DFT results

At the PBEsol level, Na₂YAgIBr₅ in P1 shows a highest zone-center phonon frequency of the computed cell of 198.7 1/cm. According to r²SCAN, Cs₄TlI₃Cl₂ in P1 has a highest zone-center phonon frequency of the computed cell of 119.3 1/cm and a ΔH_mix relative to Cs₄TlCl₅ (I4) and Cs₄TlI₅ (I4) of 14.43 meV atom⁻¹.